1. clean (111) surface of germanium in its 2×2 adatom reconstruction, neutral S atom on Ge's site, cell cross-section 1.66 nm² parallel to the surface: r2SCAN+rVV10 d̄(S–host), top layer, threefold site 2.40 Å, mean S–host bond distance with S in the 3rd atomic layer 2.48 Å, mean S-host bond distance (S in the 6th atomic layer) 2.52 Å
2. clean As-terminated Si(001)-(2×1), neutral S atom on Si's site, cell cross-section 2.36 nm² parallel to the surface: r2SCAN+rVV10 mean bond length of S to its host neighbors in the fourth layer below a dimer row 2.40 Å, mean S-host bond distance (S in the 6th atomic layer) 2.46 Å, mean host–S bond length for substitutional S in the ninth atomic layer 2.46 Å